HSE06 gives H_i in monoclinic Ag2CdGeTe3Se (space group Cm, No. 8) an E(+/0) - E_VBM of 0.63 eV and an E_CBM - E(+/0) of 0.01 eV.
r2SCAN+rVV10 with HSE06 band edges predicts that interstitial H in K5AuP2 (space group P63/mmc) (remark: further charges may be stable) has an E(+/−) - E_VBM of 0.63 eV and an E_CBM - E(+/−) of 0.59 eV.
DD-RSH-CAM predicts that H_i in hexagonal RbMgF3 has an E(+/−) - E_VBM of 9.87 eV and an E_CBM - E(+/−) of 3.73 eV.
DD-RSH-CAM gives O_i in monoclinic YBS3O12 (space group C2/c, No. 15) an E(2+/+) - E_VBM of 0.53 eV, an E_CBM - E(2+/+) of 10.07 eV, an E(+/0) - E_VBM of 3.23 eV, an E_CBM - E(+/0) of 7.36 eV, an E(0/−) - E_VBM of 5.85 eV and an E_CBM - E(0/−) of 4.75 eV.
HSE06 predicts that N_O in α-cristobalite GeO2 has an E(+/0) - E_VBM of 1.23 eV, an E_CBM - E(+/0) of 4.22 eV, an E(0/−) - E_VBM of 3.50 eV and an E_CBM - E(0/−) of 1.95 eV.
r2SCAN with HSE06 band edges predicts that Va_O in orthorhombic Ba(OH)Br (space group Pnma, No. 62) (remark: further charges may be stable) has an E(2+/0) - E_VBM of 2.18 eV and an E_CBM - E(2+/0) of 3.57 eV.
DD-RSH-CAM predicts that Ni on Mg's site in AgMgVO4 (space group Pnma) (remark: further charges may be stable) has an E(+/0) - E_VBM of 0.22 eV and an E_CBM - E(+/0) of 5.02 eV.
HSE06 predicts that Va_O in normal spinel Mg2TiO4 (space group Fd-3m, No. 227) has an E(2+/+) - E_VBM of 2.39 eV, an E_CBM - E(2+/+) of 3.91 eV, an E(+/0) - E_VBM of 4.26 eV, an E_CBM - E(+/0) of 2.04 eV, an E(0/−) - E_VBM of 6.05 eV and an E_CBM - E(0/−) of 0.25 eV.
HSE06 predicts that F_S in monoclinic Sb2S3 (space group C2/m, No. 12) (4i position, fractional coordinates 0.43, 0, 0.15) (remark: further charges may be stable) has an E(+/−) - E_VBM of 1.42 eV and an E_CBM - E(+/−) of 0.35 eV.
HSE06 predicts that interstitial Zn in rutile ZnF2 (space group P42/mnm) (remark: further charges may be stable) has an E(2+/0) - E_VBM of 5.15 eV and an E_CBM - E(2+/0) of 1.01 eV.
HSE06 gives Va_Sb in rhombohedral CdGa4Sb4Se (space group R3m, No. 160) (site at 0 0 0.95, multiplicity 3, Wyckoff letter a) (remark: further charges may be stable) an E(+/0) - E_VBM of 0.03 eV, an E_CBM - E(+/0) of 0.77 eV, an E(0/−) - E_VBM of 0.31 eV and an E_CBM - E(0/−) of 0.48 eV.
DD-RSH-CAM gives Va_S in triclinic ordered AgCd0.5Zn1.5GaS4 (space group P1, No. 1) (site at 0.39 0.01 0.01, multiplicity 1, Wyckoff letter a) (remark: further charges may be stable) an E(2+/0) - E_VBM of 1.59 eV, an E_CBM - E(2+/0) of 1.70 eV, an E(0/2−) - E_VBM of 3.22 eV and an E_CBM - E(0/2−) of 0.06 eV.